crystal, space group, functional, remark, energy relative to the diamond cubic phase [meV/atom]
beta-tin Si, I41/amd, revPBE, doubtful: it includes the strain energy of another functional's geometry, 315.1